First-principles data

With r2SCAN meta-GGA, we obtain for PrAu₃Al₇ (space group R3̄c) a NN Au–Al separation of 2.59 Å and a NN Pr–Au separation of 3.27 Å. Calculations on Sr₂CuZn (space group R3m) with r2SCAN+rVV10 yield a mean Bader atomic volume of strontium of 35.0 Å³, a mean Bader atomic volume of copper of 28.4 Å³ and a mean Bader atomic volume of zinc of 30.1 Å³. Calculations on Pb₂HfO₆ (space group P4₂/mnm) with r2SCAN meta-GGA yield a cell volume per atom of 13.6 Å³ per atom. With r2SCAN+rVV10, we obtain for Ra₂Te₃ (space group P1̄) a Te 5s electron count per atom (filled states) of 1.9, an occupied Te 5s band centre relative to the VBM of -10.14 eV, a Te 5p electron count per atom (filled states) of 5.0 and an occupied Te 5p band centre relative to the VBM of -1.69 eV.